InAg<sub>2</sub>Mg<sub>8</sub> [C2/m] | r2SCAN meta-GGA | interband part of Im ε(ω) at a photon energy of 0.5 eV 140 | interband part of Im ε(ω) at a photon energy of 0.75 eV 83 | interband part of Im ε(ω) at a photon energy of 1 eV 53 | interband part of Im ε(ω) at a photon energy of 1.25 eV 39 | interband part of Im ε(ω) at a photon energy of 1.5 eV 27 | interband part of Im ε(ω) at a photon energy of 2 eV 15